DFT results

Within B2GP-PLYP-D3(BJ)//ωB97X-D3(BJ), the Sb⁺ + H + 2e⁻ channel of gas-phase SbH electron ionization (remark: not checked against measurements; an atom's spin-orbit lowering may be too small) is found to have a thermochemical threshold at 0 K of 11.02 eV.
dissociative electron ionisation of an isolated WOBr3 molecule into WBr3⁺, atomic oxygen and 2 outgoing electrons was studied in ωB97M-V//ωB97X-D3(BJ) (remark: not checked against measurements; a ground state's spin is unsure), where its thermochemical threshold at 0 K equals 14.99 eV.
Within r2SCAN-D4//ωB97X-D3(BJ), the gas-phase ion-pair formation e⁻ + MoCl3(NCMe) → MoCl3⁻ + MeCN⁺ + e⁻ (NCMe: acetonitrile) (remark: not checked against measurements) is found to have a thermochemical threshold at 0 K of 10.22 eV.
the gas-phase dissociative electron attachment e⁻ + ZrCl3(NHMe) → ZrCl2(NHMe) + Cl⁻ was studied in CCSD(T)//ωB97X-D3(BJ) (remark: not checked against measurements), where its thermochemical threshold at 0 K equals 1.47 eV.
gas-phase negative ion formation via e⁻ + CoCl2Br → CoClBr + Cl⁻ was studied in r2SCAN-D4//ωB97X-D3(BJ) (remark: not checked against measurements), where its thermochemical threshold at 0 K equals -1.00 eV.
Within CCSD(T)//ωB97X-D3(BJ), gas-phase dissociative attachment (e + Au(OH) → OH + Au⁻) (remark: not checked against measurements) is found to have a thermochemical threshold at 0 K of 0.09 eV.
Within r2SCAN-D4//ωB97X-D3(BJ), the gas-phase dissociative electron attachment e⁻ + Mg(OH)(OEt) → Mg(OEt) + OH⁻ (remark: not checked against measurements) is found to have a thermochemical threshold at 0 K of 2.82 eV.
the ionizing electron–GeH3(CF3) collision in the gas phase that yields the GeH3 cation, a neutral CF3 fragment and 2 free electrons was studied in B2GP-PLYP-D3(BJ)//ωB97X-D3(BJ) (remark: not checked against measurements), where its thermochemical threshold at 0 K equals 11.14 eV.
the gas-phase dissociative ionization e⁻ + Mg(OEt)2 → Mg(OEt)⁺ + OEt + 2 e⁻ was studied in ωB97M-V//ωB97X-D3(BJ) (remark: not checked against measurements; a structure keeps a stray imaginary mode), where its thermochemical threshold at 0 K equals 11.21 eV.
the gas-phase dissociative electron attachment e⁻ + tBuNH2 → CH3C(CH2)(CH3)NH2⁻ + H (parent molecule: tert-butylamine) was studied in CCSD(T)//ωB97X-D3(BJ) (remark: not checked against measurements), where its thermochemical threshold at 0 K equals 4.01 eV.
Within PBE0-D3(BJ)//ωB97X-D3(BJ), gas-phase negative ion formation via e⁻ + SiCl3(OAc) → SiCl2(OAc) + Cl⁻ (remark: not checked against measurements) is found to have a thermochemical threshold at 0 K of 1.11 eV.
Within r2SCAN-D4//ωB97X-D3(BJ), the gas-phase EI fragmentation pathway HfClBr + e⁻ → HfCl + Br⁺ + 2e⁻ (remark: not checked against measurements; includes a large, rough spin-orbit shift) is found to have a thermochemical threshold at 0 K of 16.55 eV.
the gas-phase ion-pair formation e⁻ + Ru(PhEt)(cod) → Ru(PhEt)⁻ + cod⁺ + e⁻ (PhEt: ethylbenzene, cod: 1,5-cyclooctadiene) was studied in B2GP-PLYP-D3(BJ)//ωB97X-D3(BJ) (remark: not checked against measurements), where its thermochemical threshold at 0 K equals 12.29 eV.
Within CCSD(T)//ωB97X-D3(BJ), the I-loss channel forming SiBr⁻ in DEA to gaseous SiBrI (remark: not checked against measurements) is found to have a thermochemical threshold at 0 K of 1.46 eV.
the gas-phase dissociative ionization e⁻ + YH(OEt)2 → YH(OEt) + OEt⁺ (rearranged) + 2 e⁻ was studied in B2GP-PLYP-D3(BJ)//ωB97X-D3(BJ) (remark: not checked against measurements), where its thermochemical threshold at 0 K equals 11.22 eV.
ion-pair production in the gas phase (e + CHF2Br → CHF2⁺ + Br⁻ + e) was studied in ωB97M-V//ωB97X-D3(BJ) (remark: not checked against measurements), where its thermochemical threshold at 0 K equals 8.28 eV.